| Crystal | Symmetry | System | Functional | Remark | Result |
|---|---|---|---|---|---|
| Y3As2Bi | P-3m1, #164 | (10-10) facet, 14.3 Å slab | DFT (r2SCAN) | - | specific surface energy 1.60 J/m2 |
| Pt9TiHf2 | P4/mmm, #123 | - | TM | - | DOS within ~0.4 eV of EF 0.404 states/eV per atom |
| cupric molybdate-III | P-1, #2 | F-on-O substitution (next to 1 Cu and 1 Mo), site fraction 1/16 | PBEsol+DMFT | not the ground state | maximum long-time d-shell magnetic moment in the paramagnetic phase 0.927 μ_B; highest instantaneous on-site magnetic moment of the d electrons 1.633 μ_B |
| Ir2HfY | P4/mmm, #123 | (110) facet, 4.5 Å slab | DFT (r2SCAN) | - | specific surface energy 1.57 J/m2 |